Calculated properties

[DFT (r2SCAN)] TlZnRhF6 (Imma): hole mass along the b-axis = 1.9 m_e
[DFT (r2SCAN)] OsScLi₄O₆ (No. 5): m_h* (8° from a) = 4.0 m_e, hole mass along the b-axis = 7.5 m_e, valence-band hole effective mass at an angle of 8° to the reciprocal axis c* = 7.8 m_e